a single Mo adatom on Ru(0001) with a quarter monolayer of I; r²SCAN+rVV10 (remark: the slab's magnetism may be an artefact; the added element's arrangement is assumed); nearest-neighbour distance to Ru at the saddle point for the most facile hop 2.26 angstrom; elevation above the unadsorbed surface's outermost atom at the activated state of the easiest hop -0.50 angstrom; Bader charge in the transition state (TS) of the easiest hop 0.54 e; absolute Hirshfeld spin moment of the adatom at the saddle point of the easiest hop 0.00 μB
isolated Zr adatom on the bare RuAl(110) surface; rev-vdW-DF2; d(ad–Ru), shortest, most stable site 2.40 angstrom; height h at the preferred adsorption site, above the top atom of the clean surface 1.88 angstrom; Bader charge at the most stable site 0.90 e; abs(μ_spin) on the adatom (Hirshfeld, lowest site) 0.00 μB